Calculated properties

- In₂V₃TiB₂ (P3m1), on the lattice of TiV3In2C2: r²SCAN electronic density of states near the Fermi level (within about 0.2 eV) 0.476 states/eV per atom